Computed values

We ran PBEsol at r²SCAN's lattice on the fluorine–hydrogen complex (F_{O}–H_{i}) in HfZrO4 in #7 (polar orthorhombic phase, Hf and Zr in alternate (001) planes, charge 0, at a 3-fold site of O, C1 symmetry, local vibrational mode: the 2nd highest of 3) and found that its harmonic mode frequency ω (96-site supercell, Brillouin zone sampled at one point) is 1189 cm⁻¹.
We ran r2SCAN on the germanium–nitrogen complex (Ge_{Y}–N_{O}) in cubic Y2O3 in #206 (charge +4, C1 symmetry, local vibrational mode: the highest of 4 found about its light atoms) (remark: its lab check passed, but had no case like this) and found that its harmonic vibrational frequency is 924 cm⁻¹ and its harmonic vibrational frequency with the defect's ¹⁴N replaced by ¹⁵N is 905 cm⁻¹.
When the band of the rock of NH2 bonded to Si (6 modes per cell) on β-Si3N4(10-10) with 4.5 NH2/nm² and 4.5 NH/nm² (lateral cell size 1.3 nm²) is calculated with PBEsol (remark: such values missed their lab check in r2SCAN+rVV10), the ω_harm (intensity-weighted mean) is 932 cm⁻¹.
We ran r²SCAN+rVV10 on the band of the bend of OH bonded to two Hf (the higher in wavenumber of 2 such; one mode per cell) at the reacting site before the step O-H* + SiMe3Cl → O-SiMe3* + HCl on hydroxylated monoclinic HfO2(-111) slab carrying 2.3 bridging and 2.3 terminal OH groups per square nanometer (lateral cell size 1.3 nm²) (remark: such values missed their lab check in r2SCAN+rVV10) and found that its harmonic frequency is 1088 cm⁻¹ and its harmonic frequency of the deuterated isotopologue (D replacing H) is 789 cm⁻¹.
We ran PBEsol at r²SCAN's lattice on interstitial H next to interstitial H in diamond cubic Si in Fd-3m (charge 0, nearly D2d symmetry, local vibrational mode: the 2nd highest of 4, mainly a rattling of the whole H2 molecule) and found that its harmonic mode frequency ω (64-site supercell, Brillouin zone sampled at one point) is 723 cm⁻¹.
We ran r²SCAN+rVV10 on the band of the bend of CH bonded to two C (mixed with the C-C stretch of CH bonded to two C; the highest in wavenumber of 7 such; one mode per cell) at the reacting site after the step O-H* + Hf(MeCp)2Me(OMe) → O-Hf(MeCp)2(OMe)* + CH4 on hydroxylated α-Al2O3(0001) surface with 15.3 bridging OH groups per nm² (lateral cell size 1.4 nm²) (remark: such values missed their lab check in r2SCAN+rVV10; the product may have lower forms) and found that its harmonic frequency is 1422 cm⁻¹.
When the band of the C-C stretch of CH3 bonded to C (mixed with the N-C stretch of CH3 bonded to N; 2 modes per cell) at the reacting site after the step O-H* + Hf(NEtMe)4 → O-Hf(NEtMe)3* + HNEtMe on α-cristobalite SiO2(101) with 4.9 single silanols per nm² (1.6 nm² cell) is calculated with rev-vdW-DF2 (remark: such values missed their lab check in r2SCAN+rVV10; the product may have lower forms), the ω_harm (intensity-weighted mean) is 1003 cm⁻¹.
We ran ωB97X-D3(BJ) on gaseous ReOF⁺ (quartet, cation of: fluorooxorhenium) and found that its mode 1 harmonic frequency (3 modes sorted low to high) is 192 cm⁻¹, its mode 2 harmonic frequency (3 modes sorted low to high) is 773 cm⁻¹ and its mode 3 harmonic frequency (3 modes sorted low to high) is 1144 cm⁻¹.
When gaseous InBr3⁺ (doublet, cation of: indium tribromide) is calculated with ωB97X-D3(BJ), the mode 1 harmonic frequency (6 modes sorted low to high) is 47 cm⁻¹, the mode 2 harmonic frequency (6 modes sorted low to high) is 65 cm⁻¹, the mode 3 harmonic frequency (6 modes sorted low to high) is 124 cm⁻¹, the mode 4 harmonic frequency (6 modes sorted low to high) is 183 cm⁻¹, the mode 5 harmonic frequency (6 modes sorted low to high) is 231 cm⁻¹ and the mode 6 harmonic frequency (6 modes sorted low to high) is 358 cm⁻¹.
We ran rev-vdW-DF2 on the band of the torsion of CH3 bonded to Si (mixed with the motion of the slab's own bonds; 2 modes per cell) at the reacting site after the step O-H* + SiMe3(NMe2) → O-SiMe3* + HNMe2 on hydroxylated MgO(111), with 13.1 bridging OH per nm² (lateral cell size 0.9 nm²) (remark: such values missed their lab check in r2SCAN+rVV10; the product may have lower forms; less sure, as it couples to atoms that were held) and found that its ω_harm (intensity-weighted mean) is 302 cm⁻¹.
We ran rev-vdW-DF2 on the band of the rock of OH2 bonded to Zr (mixed with the wag of OH2 bonded to Zr; bend of OH bonded to two Zr; one mode per cell) on hydroxylated m-ZrO2(-111) surface (coverages in nm⁻²: terminal OH 2.3, bridging OH 2.3, H2O 2.3) (lateral cell size 1.3 nm²) (remark: such values missed their lab check in r2SCAN+rVV10) and found that its harmonic frequency is 692 cm⁻¹.
We ran r²SCAN+rVV10 on the band of the umbrella of CH3 bonded to N (3 modes per cell) at the reacting site after the step N-H* + Hf(NEtMe)4 → N-Hf(NEtMe)3* + HNEtMe on AlN(10-10), with one NH2 on each top Al and one H on each top N (0.9 nm² cell) (remark: noisy force constants; the product may have lower forms) and found that its ω_harm (intensity-weighted mean) is 1431 cm⁻¹.
When the carbon–carbon complex (C_{O}–C_{O}) in β-Ga2O3 in #12 (charge -2, at a 3-fold site of O, Ci but nearly C2h symmetry, local vibrational mode: the 3rd highest of 3, shared by the defect's C and C) is calculated with PBEsol at r²SCAN's lattice (remark: its lab check passed, but had no case like this; may lie within the host's longitudinal optical band), the harmonic vibrational frequency is 805 cm⁻¹.
We ran r²SCAN+rVV10 on a loss peak (mostly the Si-H stretch of SiH bonded to three C) in the infrared difference spectrum (after less before, reacting groups only, field normal to the surface, 20 cm-1 line width) of the step SiH2(g) + H* → SiH3* (at a surface Si atom at a step's edge; with very narrow terraces) on H-capped, bilayer-stepped (000-1) surface of the 4H polytype of SiC (lateral cell size 2.6 nm²) (remark: the product may have lower forms) and found that its harmonic frequency is 2132 cm⁻¹.
We ran PBEsol on the band of the Ge-H stretch of GeH bonded to three Ge (one mode per cell) at the reacting site before the step Ge-H* + HfCl4 → Ge-HfCl3* + HCl on Ge(111), with one H on each top Ge atom (1.2 nm² cell) and found that its harmonic frequency is 1985 cm⁻¹.
We ran HSE06 at r²SCAN's lattice on silicon incorporated on the gallium sublattice (Si_{Ga}) in GaN (charge +1, C3v symmetry, local vibrational mode: the highest of 5, 2-fold degenerate) (remark: may lie within the host's longitudinal optical band) and found that its harmonic vibrational frequency is 784 cm⁻¹.